Calculated properties

Calculations on Ti₂Ru₂NiCuAl₂ in P4̄m2, #115 with r²SCAN yield a D_calc of 7.309 g/cm³, an average nearest-neighbour interatomic distance of 2.590 Å, a length of lattice vector a of 4.226 Å, a unit-cell edge length c of 6.032 Å and an average distance from the Ru site to its 8 nearest neighbors of 2.596 Å.
With HSE, we obtain for Ba2SeSI2 in C2 a D_calc of 4.556 g/cm³, an average nearest-neighbour interatomic distance of 2.984 Å, an average distance between each S atom and its closest neighbour of 2.240 Å and an average distance between each Se atom and its closest neighbour of 2.240 Å.
As measured, BiSI (paraelectric phase I, Pnma) has a density of 6.6 g/cm³. Calculations on BiSI in P3m1 with HSE06+D3 yield a D_calc of 6.101 g/cm³, an average nearest-neighbour interatomic distance of 2.892 Å, a length of lattice vector a of 4.140 Å, a unit-cell edge length c of 6.746 Å and an average distance from the Bi site to its 3 nearest neighbors of 2.732 Å.
Calculations on Ra₂Fe₄AsP₃ in Amm2, #38 with r²SCAN yield a D_calc of 7.394 g/cm³, an average nearest-neighbour interatomic distance of 2.442 Å, a length of lattice vector a of 5.432 Å, a length of lattice vector b of 5.431 Å, a unit-cell edge length c of 12.84 Å and an average distance from the Fe site to its 8 nearest neighbors of 2.466 Å.
With HSE, we obtain for Mg5CdO6 in P-6m2 a D_calc of 3.817 g/cm³, an average nearest-neighbour interatomic distance of 2.059 Å, a length of lattice vector a of 3.580 Å, a unit-cell edge length c of 12.94 Å and an average distance from the Cd site to its 5 nearest neighbors of 2.186 Å.
Measurements on MoAl4 (Cm) find a density of 4.287 g/cm³ (X-ray). With r²SCAN, we obtain for MoAl₄ in R3̄m, #166 a D_calc of 4.277 g/cm³, an average nearest-neighbour interatomic distance of 2.778 Å, a length of lattice vector a of 2.812 Å, a unit-cell edge length c of 34.68 Å and an average distance from the Mo site to its 12 nearest neighbors of 2.783 Å.
With r²SCAN, we obtain for MgHg3Zn2S2Se4 in P1 a D_calc of 6.222 g/cm³, an average nearest-neighbour interatomic distance of 2.457 Å, a length of lattice vector a of 7.195 Å, a length of lattice vector b of 7.195 Å, a unit-cell edge length c of 7.207 Å and a mean interatomic distance between magnesium and its 4 nearest neighbouring atoms of 2.539 Å.
Calculations on Li3Nb3Fe2OsSn3 in Imm2 with HSE yield a D_calc of 9.082 g/cm³, an average nearest-neighbour interatomic distance of 2.634 Å, a length of lattice vector a of 4.354 Å, a length of lattice vector b of 13.04 Å, a unit-cell edge length c of 6.168 Å and a mean interatomic distance between iron and its 8 nearest neighbouring atoms of 2.643 Å.
With HSE, we obtain for Na3VS2Se2 in Fmm2 a D_calc of 3.002 g/cm³, an average nearest-neighbour interatomic distance of 2.452 Å, a length of lattice vector a of 9.512 Å, a length of lattice vector b of 10.83 Å, a unit-cell edge length c of 7.346 Å and an average distance from the V site to its 4 nearest neighbors of 2.210 Å.
Calculations on MoCu in P6₃/mmc, #194 with r²SCAN yield a D_calc of 8.795 g/cm³, an average nearest-neighbour interatomic distance of 2.478 Å, a length of lattice vector a of 3.759 Å, a unit-cell edge length c of 4.922 Å and an average distance from the Mo site to its 6 nearest neighbors of 2.495 Å.
Calculations on Nb₂Ni in P6₃/mmc, #194 with r²SCAN yield a D_calc of 8.714 g/cm³, an average nearest-neighbour interatomic distance of 2.618 Å, a length of lattice vector a of 4.524 Å, a unit-cell edge length c of 5.257 Å and an average distance from the Ni site to its 8 nearest neighbors of 2.733 Å.
Calculations on Sr2MgAlIn2 in Cm with r²SCAN yield a D_calc of 4.368 g/cm³, an average nearest-neighbour interatomic distance of 3.052 Å, a length of lattice vector a of 11.74 Å, a length of lattice vector b of 4.953 Å, a unit-cell edge length c of 8.156 Å and a β (conventional cell) of 133.0 degrees.
Calculations on CsBrF₆ (cesium hexafluorobromate(V)) in R3̄m, #166 with HSE yield a D_calc of 3.486 g/cm³, an average nearest-neighbour interatomic distance of 2.029 Å, a length of lattice vector a of 8.117 Å, a unit-cell edge length c of 8.185 Å and an average distance from the Cs site to its 12 nearest neighbors of 3.273 Å.
With r²SCAN, we obtain for ordered PbSe₁.₂₅S₀.₇₅ in Cm, #8 a D_calc of 6.404 g/cm³, an average nearest-neighbour interatomic distance of 2.748 Å, a length of lattice vector a of 13.58 Å, a length of lattice vector b of 7.748 Å, a unit-cell edge length c of 7.963 Å and a β (conventional cell) of 125.2 degrees.
Measurements on unstrained ZrCo2 (Fd-3m) find a density of 8.46 g/cm³. Calculations on cubic Laves phase ZrCo₂ (-1.6% uniaxial strain along [001]) with r²SCAN yield a D_calc of 8.726 g/cm³, an average nearest-neighbour interatomic distance of 2.538 Å, a minimum distance from Co to its nearest neighbors of 2.406 Å, a maximum distance from Co to its first-shell neighbors of 2.431 Å and a strain averaged over the two transverse directions of 0.538 %.
Calculations on Nb4As3P in C2 with r²SCAN yield a D_calc of 7.593 g/cm³, an average nearest-neighbour interatomic distance of 2.585 Å, a length of lattice vector a of 4.848 Å, a length of lattice vector b of 11.68 Å, a unit-cell edge length c of 4.847 Å and a β (conventional cell) of 90.29 degrees.
With GGA-PBEsol, we obtain for Ca4GeTe5 in I4 a D_calc of 4.765 g/cm³, an average nearest-neighbour interatomic distance of 3.022 Å, a length of lattice vector a of 9.863 Å, a unit-cell edge length c of 6.240 Å and an average distance from the Te site to its 6 nearest neighbors of 3.121 Å.
Calculations on TiMoCAs in P6₃mc, #186 with r²SCAN yield a D_calc of 7.265 g/cm³, an average nearest-neighbour interatomic distance of 2.266 Å, a length of lattice vector a of 3.222 Å, a unit-cell edge length c of 11.73 Å and an average distance from the Mo site to its 3 nearest neighbors of 2.169 Å.
With HSE, we obtain for CsRbLi4AsP in Pmm2 a D_calc of 2.911 g/cm³, an average nearest-neighbour interatomic distance of 2.756 Å, a length of lattice vector a of 4.407 Å, a length of lattice vector b of 6.927 Å, a unit-cell edge length c of 6.577 Å and a mean interatomic distance between arsenic and its 6 nearest neighbouring atoms of 2.597 Å.
Calculations on LaAuSO₂ in P2₁, #4 with r²SCAN yield a D_calc of 6.516 g/cm³, an average nearest-neighbour interatomic distance of 2.142 Å, a length of lattice vector a of 4.051 Å, a length of lattice vector b of 6.794 Å, a unit-cell edge length c of 7.569 Å and a β (conventional cell) of 101.9 degrees.
With r²SCAN, we obtain for ordered Mg₀.₅Zn₀.₅O in Pmc2₁, #26 a D_calc of 4.279 g/cm³, an average nearest-neighbour interatomic distance of 1.965 Å, a length of lattice vector a of 3.265 Å, a length of lattice vector b of 5.614 Å, a unit-cell edge length c of 5.153 Å and an average distance from the O site to its 4 nearest neighbors of 1.973 Å.
In experiments on LiO (P63/mmc), the density is 2.297 g/cm³. With GGA-PBEsol, we obtain for LiO (dilithium peroxide) in P4₂/mmc, #131 a D_calc of 1.838 g/cm³, an average nearest-neighbour interatomic distance of 1.894 Å, a length of lattice vector a of 3.319 Å, a unit-cell edge length c of 3.761 Å and an average distance from the Li site to its 4 nearest neighbors of 1.908 Å.
With r²SCAN, we obtain for CaLaPd in Cmcm, #63 a D_calc of 4.976 g/cm³, an average nearest-neighbour interatomic distance of 3.046 Å, a length of lattice vector a of 4.046 Å, a unit-cell edge length c of 4.332 Å and an average distance from the Pd site to its 9 nearest neighbors of 3.080 Å.
In experiments on PbNb2O6 (phase not stated), the density is 6.6 g/cm³ (298 K). Calculations on PbNb2O6 in C2/m with r²SCAN yield a D_calc of 6.071 g/cm³, an average nearest-neighbour interatomic distance of 1.942 Å, a length of lattice vector a of 10.01 Å, a length of lattice vector b of 3.859 Å, a unit-cell edge length c of 7.572 Å and a β (conventional cell) of 113.8 degrees.
With r²SCAN, we obtain for Pd₂CuAl in I4/mmm, #139 a D_calc of 9.278 g/cm³, an average nearest-neighbour interatomic distance of 2.619 Å, a length of lattice vector a of 4.022 Å, a unit-cell edge length c of 6.712 Å and an average distance from the Pd site to its 12 nearest neighbors of 2.694 Å.
Calculations on CoNi₃Mn₂ in P3m1, #156 with r²SCAN yield a D_calc of 8.262 g/cm³, an average nearest-neighbour interatomic distance of 2.491 Å, a length of lattice vector a of 2.552 Å, a unit-cell edge length c of 12.29 Å and an average distance from the Mn site to its 12 nearest neighbors of 2.572 Å.
Calculations on Cs₃Ag₂Br in P4/mmm, #123 with HSE yield a D_calc of 4.225 g/cm³, an average nearest-neighbour interatomic distance of 3.857 Å, a length of lattice vector a of 4.466 Å, a unit-cell edge length c of 13.68 Å and an average distance from the Br site to its 8 nearest neighbors of 3.808 Å.
Calculations on Ga₂Hf₂O₇ in C2/m, #12 with HSE yield a D_calc of 7.340 g/cm³, an average nearest-neighbour interatomic distance of 1.866 Å, a length of lattice vector a of 7.530 Å, a length of lattice vector b of 7.208 Å, a unit-cell edge length c of 5.249 Å and a β (conventional cell) of 104.9 degrees.
With r²SCAN, we obtain for La₃NOSe₂ in C2/m, #12 a D_calc of 5.912 g/cm³, an average nearest-neighbour interatomic distance of 2.528 Å, a length of lattice vector a of 16.21 Å, a length of lattice vector b of 4.165 Å, a unit-cell edge length c of 10.09 Å and a β (conventional cell) of 94.43 degrees.
With r²SCAN, we obtain for CsCl-type FeV (-2% biaxial strain in the (001) plane) (remark: doubtful) a D_calc of 7.205 g/cm³, an average nearest-neighbour interatomic distance of 2.520 Å, a minimum distance from V to its nearest neighbors of 2.520 Å, a maximum distance from V to its first-shell neighbors of 2.520 Å and an out-of-plane strain normal to (001) of 0.918 %.
With r²SCAN, we obtain for V₂PdSi₂ in Immm, #71 a D_calc of 6.446 g/cm³, an average nearest-neighbour interatomic distance of 2.428 Å, a length of lattice vector a of 3.788 Å, a length of lattice vector b of 5.096 Å, a unit-cell edge length c of 7.059 Å and an average distance from the V site to its 15 nearest neighbors of 2.862 Å.
Measurements on Co3V2O8 (orthorhombic stable form, Cmce) find a density of 4.69 g/cm³ (X-ray density, X-ray diffraction). Calculations on Co₃V₂O₈ (cobalt(II) orthovanadate) in P1̄, #2 with HSE yield a D_calc of 4.165 g/cm³, an average nearest-neighbour interatomic distance of 1.764 Å, a length of lattice vector a of 5.289 Å, a length of lattice vector b of 5.263 Å, a unit-cell edge length c of 6.754 Å and a mean radius of the first coordination shell around the cobalt site of 2.034 Å.